Calculated properties

| Compound | Space group | Theory | Energy relative to the composition-weighted average of Ca2AuBi and Ca2CuBi in their Fm-3m forms [meV per atom] |
|---|---|---|---|
| Ca6CuAu2Bi3 | #71 | vdW-DF3-opt2 | 0.001 |